First-principles data

CeNiN [P42/mmc] | r2SCAN meta-GGA | net moment: 0.00 μB/atom